r2SCAN predicts that lithium trisilicate (Pbcm, no. 57) (-0.8% axial strain in the [100] direction) has a calculated electronic band gap of 6.02 eV.